Simulation summary

Formula	Symmetry	Case	Method	Remark	Result
amorphous In-Zn oxide (In:Zn = 2:1)	-	O atom (bonded to 3 In and 1 Zn; 2.90 Å from the defect) at interstitial H (charge -1; as H on metal; nearest metals In at 1.9 Å, In at 1.9 Å, In at 3.0 Å, In at 3.1 Å and In at 3.4 Å)	LAK on r²SCAN geometries	such values missed their lab check; a learned potential made the glass; the structure isn't a minimum in HSE06; usually not the lowest form at this charge	¹⁷O C_Q -0.95 MHz
HF pathway for Si–O cleavage of the SiO_xN_y model cluster SiF3-OSi(NH2)3 in water	-	3 extra explicit H2O, [etchant] = 1 M, associative pathway	ωB97M-V/C-PCM//B3LYP-D4	this method missed its lab check; no saddle was found, so a constrained structure stands in for it; in ωB97M-V/SMD it lies below a neighboring minimum, so is no barrier from that side	Gibbs energy of activation Δ‡G for TS1 measured from the isolated reactants (formation of the Si-O bond, 25 °C) 19.0 kJ mol⁻¹
gas-phase reaction In(thd) → In + thd	-	thd: 2,2,6,6-tetramethyl-3,5-heptanedionato	CCSD(T)//PBE0-D3(BJ)	not checked against measurements; spin-orbit coupling is treated only roughly	bond-breaking enthalpy at 298 K 382.8 kJ mol⁻¹
an isolated pair of neutral F and Pt atoms	-	lowest electronic state found, head-on collision, by centre-of-mass energy	scalar-relativistic Hartree-Fock	not checked against measurements; lacks spin-orbit coupling, which matters here	turning-point distance for a collision energy of 1 eV 1.557 Å; turning-point distance for a collision energy of 3 eV 1.487 Å; turning-point distance for a collision energy of 10 eV 1.337 Å; turning-point distance for a collision energy of 30 eV 1.158 Å; turning-point distance for a collision energy of 100 eV 0.926 Å; turning-point distance for a collision energy of 300 eV 0.711 Å
gas-phase dissociative ionization e⁻ + ZrMeCl2 → ZrCl2 + CH3⁺ + 2 e⁻	-	-	PBE0-D3(BJ)//ωB97X-D3(BJ)	not checked against measurements	thermodynamic threshold energy at 0 K 13.08 eV
bare RuAl(110)	-	etch step CCl4(g) → CCl3 (on 1 Ru) + Cl (on 1 Ru), where the CCl3 is held only through its Cl, with no bond from its C to the surface (CCl4 breaking its C-Cl bond), 1.00 nm² cell	RPBE//r²SCAN+rVV10	not checked against measurements; its electronic state is in doubt; r2SCAN+rVV10's magnetism here may be an artefact	adsorption energy before reaction (negative if bound) -0.19 eV
gas-phase dissociation LaHEt2⁺ (rearranged) → LaEt2 + H⁺	-	-	ωB97M-V//ωB97X-D3(BJ)	not checked against measurements	energy change on dissociation at 0 K 9.65 eV
monoclinic hafnium(IV) oxide	-	Se-for-O substitution (Se_O), at the O site with 3 Hf neighbors (average distance 2.08 Å), spin moment 0 μB in the +2 charge state and 1 μB in the +1 charge state	r²SCAN	it has rearranged away from the named sites; one charge is never the lowest (negative U); such values missed their lab check	emission linewidth at 0 K for electron capture by the +2 charge state 0.58 eV
hexagonal SrPd5	No. 191	-	r²SCAN	not checked against measurements	square of the intraband plasma energy along the a axis 18.3 eV²; cc component of the squared intraband plasma frequency, (ħω_p,cc)² 28.9 eV²
otherwise H-terminated Si(001)-2×1	-	band of the antisymmetric Si-H stretch of SiH3 bonded to Si (2 modes per cell) at the reacting site after the step Si2H6(g) → Si2H5* + H* (at the two atoms of one dimer (bare Si and bare Si)), computational cell 2.4 nm² in area	r²SCAN+rVV10	the product may have lower forms	intensity-weighted average harmonic wavenumber 2215 cm⁻¹; 0→1 transition wavenumber (Morse oscillator estimate) 2139 cm⁻¹; harmonic frequency with H replaced by D 1600 cm⁻¹
hydroxylated α-Al2O3(0001), with 15.3 bridging OH per nm²	-	Ta atom (in C8H24N4Ta; bonded to 4 N, and to O of the surface) of the adsorbed product of the step O-H* + Ta(NMe2)5 → O-Ta(NMe2)4* + HNMe2, coverage 0.73 per nm²	r²SCAN ΔSCF on r²SCAN+rVV10 geometries	its lab check passed, but had no case like this; its calibration, in a metal, may not carry over; the product may have lower forms; less sure for a transition metal in a compound	Ta 4f7/2 binding energy (referenced to the vacuum level of the adsorbate-free surface, calibrated to one measured line) 28.93 eV
bare Ir(111) slab	-	Si atom (in Cl2Si; bonded to 2 Cl, and to 3 Ir of the surface) of reacted Si2Cl6 (split into Cl2Si (on Ir), Cl3Si (on Ir) and Cl (on Ir)), coverage 0.98 × 10¹⁴ cm⁻²	RPBE ΔSCF on r²SCAN+rVV10 geometries	its lab check passed, but had no case like this; other products may be lower	silicon 2p3/2 electron binding energy below the Fermi level after calibration against a single experimental peak 100.43 eV
aluminium nitride	-	interstitial C atom (C_i), charge +3, spin 1/2, about C3v symmetry, nucleus: Al with 4 N at 1.86 to 2.01 Å, 2.45 Å from the atom with the most spin, mean of 3 alike	r²SCAN on HSE06 geometries	this charge is never the stable one; a lower, rearranged state exists	²⁷Al nuclear quadrupole coupling constant (NQCC) 13.6 MHz; net spin within the atom's Voronoi cell 0.017 electrons
gaseous MoCpF2	-	name: (cyclopentadienyl)difluoromolybdenum	binary-encounter-Bethe (BEB) theory on Hartree-Fock orbitals with an ωB97M-V threshold	not checked against measurements; Hartree-Fock's electronic state may differ from DFT's; a ground state's spin is unsure	Maxwell-averaged electron ionisation rate coefficient ⟨σv⟩ at Te = 2 eV 5.7e-16 m³/s; Maxwell-averaged electron ionisation rate coefficient ⟨σv⟩ at Te = 3 eV 3.5e-15 m³/s; Maxwell-averaged electron ionisation rate coefficient ⟨σv⟩ at Te = 5 eV 2e-14 m³/s; Maxwell-averaged electron ionisation rate coefficient ⟨σv⟩ at Te = 10 eV 1e-13 m³/s
vapor-phase Mo(PH3) splitting into one molybdenum atom and PH3	-	-	CCSD(T)//ωB97X-D3(BJ)	not checked against measurements; a species has a lower, rearranged form	BDE at 0 K 0.15 eV
cyclo[CH2CH2CH2CHCH]/CoSi2(111) adsorption system (Si-terminated surface)	-	-	r²SCAN+rVV10//rev-vdW-DF2	the same calculation in rev-vdW-DF2 missed its lab check on binding energies	adsorption free energy in the harmonic approximation at 200 °C and 10 Pa 0.32 eV; adsorption free energy in the harmonic approximation at 300 °C and 10 Pa 0.60 eV; adsorption free energy in the harmonic approximation at 400 °C and 10 Pa 0.87 eV
reaction MoO2Cl2* + Si* → MoO2Cl* + SiCl* on Si-terminated hexagonal MoSi2(10-11)	-	-	RPBE//rev-vdW-DF2	-	activation barrier with respect to the separately adsorbed reactants 1.05 eV
reaction SiHF2Cl(g) + e⁻ → SiHFCl⁻(g) + F(g)	-	-	CCSD(T)//ωB97X-D3(BJ)	not checked against measurements	thermodynamic threshold energy at 0 K 4.83 eV
AlBr* + H* → Al* + HBr* on the Mo(111) surface	-	-	rev-vdW-DF2	this method puts whole depositions too far uphill	ΔE of reaction with adsorbates at infinite separation 1.99 eV
the gas-phase dissociative electron attachment e⁻ + Si(CF3)F → Si(CF3) + F⁻	-	-	CCSD(T)//ωB97X-D3(BJ)	not checked against measurements	thermodynamic threshold energy at 0 K 2.91 eV
decomposition of adsorbed CH2OH to adsorbed CH2 and adsorbed OH on the Ru(10-15) surface	-	-	rev-vdW-DF2	-	dTS(C-O), breaking bond 2.07 Å; rigid-slab imaginary frequency at the first-order saddle point, given as a positive number 336 cm⁻¹; net charge on the adsorbate at the saddle point (Bader partitioning) -0.44 e; ZPVE correction to the forward barrier height -0.10 eV
gas-phase dissociation PMe2 → PMe + CH3	-	-	r²SCAN-D4//ωB97X-D3(BJ)	not checked against measurements	BDE at 0 K 2.72 eV
gaseous Mo(NtBu)F2	-	name: (tert-butylimido)difluoromolybdenum	binary-encounter-Bethe (BEB) theory on Hartree-Fock orbitals with an ωB97M-V threshold	not checked against measurements; Hartree-Fock's electronic state may differ from DFT's	total electron-impact ionization cross section at 10 eV 0.127 Å²; total electron-impact ionization cross section at 12 eV 0.353 Å²; total electron-impact ionization cross section at 15 eV 1.22 Å²; total electron-impact ionization cross section at 20 eV 4.43 Å²; total electron-impact ionization cross section at 30 eV 10.1 Å²; total electron-impact ionization cross section at 50 eV 15.3 Å²
pre-reaction complex of the gas-phase ligand exchange Co(CH2CHCH2)(CO)3 + AlCl3 → CoCl(CO)3 + Al(CH2CHCH2)Cl2	-	spin singlet	PW6B95-D3(BJ)//ωB97X-D3(BJ)	not checked against measurements	ΔH_298 with respect to the isolated reactants -75.2 kJ mol⁻¹